[r²SCAN with HSE06 band edges] cubic AlAs8Ga7 in F-43m, no. 216, interstitial tantalum atom, chemically ordered alloy (remark: a lower state may be missing): maximum stable charge state = 2 e, lower limit of the stable charge states = 0.00 e